Computed values

crystal & space group & functional & result \\
\hline
C₂H₇N₃O₃ & #33 & r²SCAN with spin–orbit coupling & valence-band spin splitting Δv 0.00 meV; spin-orbit-induced spin splitting in the conduction band 0.00 meV \\
BaSnO₂ & #14 & r²SCAN with spin–orbit coupling & valence-band spin splitting Δv 0.00 meV; VB spin-splitting coefficient α 0.00 eV Å; spin-orbit-induced spin splitting in the conduction band 0.00 meV; k-linear conduction-band spin-splitting coefficient 0.00 eV Å \\
C₂₀H₈F₁₀O₄ & #2 & r²SCAN with spin–orbit coupling & valence-band spin splitting Δv 0.00 meV; VB spin-splitting coefficient α 0.00 eV Å; spin-orbit-induced spin splitting in the conduction band 0.00 meV; k-linear conduction-band spin-splitting coefficient 0.00 eV Å \\
C12H14N2O2S & P21 & r²SCAN with spin–orbit coupling & valence-band spin splitting Δv 9 meV; spin-orbit-induced spin splitting in the conduction band 0.00 meV \\
CH₃N₂ORb & #61 & r²SCAN with spin–orbit coupling & valence-band spin splitting Δv 0.00 meV; VB spin-splitting coefficient α 0.00 eV Å; spin-orbit-induced spin splitting in the conduction band 0.00 meV; k-linear conduction-band spin-splitting coefficient 0.00 eV Å \\
KInGa₂Cl₈ & #164 & r²SCAN with spin–orbit coupling & valence-band spin splitting Δv 0.00 meV; VB spin-splitting coefficient α 0.00 eV Å; spin-orbit-induced spin splitting in the conduction band 0.00 meV; k-linear conduction-band spin-splitting coefficient 0.00 eV Å \\
AcIrH4 & C2/c & r²SCAN with spin–orbit coupling & valence-band spin splitting Δv 0.00 meV; VB spin-splitting coefficient α 0.00 eV Å; spin-orbit-induced spin splitting in the conduction band 0.00 meV; k-linear conduction-band spin-splitting coefficient 0.00 eV Å \\
CsTlZn₂Cl₈ & #148 & r²SCAN with spin–orbit coupling & valence-band spin splitting Δv 0.00 meV; VB spin-splitting coefficient α 0.00 eV Å; spin-orbit-induced spin splitting in the conduction band 0.00 meV; k-linear conduction-band spin-splitting coefficient 0.00 eV Å \\